When K2Hf3O6(O2) in P-1, no. 2 is calculated with r2SCAN0, the net magnetic moment μ is 0.00 μB per atom.
We ran r2SCANh on NdWBO6 in P21 (remark: 4f moments left out) and found that its net magnetic moment μ is 0.00 μB per atom.
We ran r2SCAN on SiS2 in I213, no. 199 and found that its net magnetic moment μ is 0.00 μB per atom.
When ordered Hf0.25Ti0.75N in Pm-3m, no. 221 is calculated with r2SCAN, the net magnetic moment μ is 0.00 μB per atom.
We ran r2SCAN+rVV10 on ZnBe2Te3 in I-4m2, no. 119 and found that its net magnetic moment μ is 0.00 μB per atom.
When MgSc(CN2)N in R3m, no. 160 is calculated with r2SCAN, the net magnetic moment μ is 0.00 μB per atom.
We ran r2SCAN on La4Ga6O15 in Cm, no. 8 and found that its net magnetic moment μ is 0.00 μB per atom.
When Cs2Mg3W4O16 in I-42d, no. 122 is calculated with r2SCAN+U, the net magnetic moment μ is 0.00 μB per atom.
When Mg3In2GaAs3Se3 in Pm, no. 6 is calculated with r2SCAN, the net magnetic moment μ is 0.00 μB per atom.
We ran r2SCAN on CdAl2S4 in Pc, no. 7 and found that its net magnetic moment μ is 0.00 μB per atom.
We ran r2SCAN+rVV10 on TlTe in Fm-3m, no. 225 and found that its net magnetic moment μ is 0.00 μB per atom.
We ran HSEsol on AlSi2ON3 in P63/m and found that its net magnetic moment μ is 0.00 μB per atom.
When ZrIr2CdBi2 in I-42d, no. 122 is calculated with r2SCAN+rVV10, the net magnetic moment μ is 0.00 μB per atom.
When CsTlCu2O2 in Pmmn, no. 59 is calculated with r2SCAN+U, the net magnetic moment μ is 0.00 μB per atom.
We ran r2SCAN+U on BaMnAlF7 in C2/c and found that its net magnetic moment μ is 0.00 μB per atom.
When Y2NBrF in P-3m1, no. 164 is calculated with rev-vdW-DF2, the net magnetic moment μ is 0.00 μB per atom.